Calculated properties

Mo(PhMe)2 adsorbed on Mo(110)
functional: rev-vdW-DF2
d(C_ads–Mo_surf), shortest: 2.25 Å
max. Mo-C bond length (adsorbate): 2.48 Å
longest C-C bond length in the adsorbate: 1.50 Å